First-principles data

LDA predicts that Co<sub>2</sub>NiPd in P4/nmm, No. 129 (same cell size and shape as Co<sub>2</sub>PtPd) has a mean density of states in a window of roughly ±0.2 eV centred on E<sub>F</sub> of 1.227 states/eV per atom, a spin polarisation near the Fermi level of -69.29 %, a maximum local spin moment of 1.874 Bohr magnetons and a μ<sub>orb</sub> of the most magnetic element of 0.096 Bohr magnetons.

revTPSS predicts that Ga<sub>2</sub>In<sub>6</sub>N in Fm-3m, No. 225 (remark: doubtful) has a mean density of states in a window of roughly ±0.2 eV centred on E<sub>F</sub> of 0.298 states/eV per atom.

r²SCAN gives Au4InSb3 in Cmmm (+1.5% biaxial strain in the (010) plane, other dimensions held) a mean density of states in a window of roughly ±0.2 eV centred on E<sub>F</sub> of 0.449 states/eV per atom, an energy difference ΔE with respect to the unstrained lattice of 6.524 meV/atom and a half-trace of the in-plane stress tensor (compression negative) of 2.852 GPa.

HSE06 gives A15 AuV<sub>3</sub> a mean density of states in a window of roughly ±0.2 eV centred on E<sub>F</sub> of 0.695 states/eV per atom.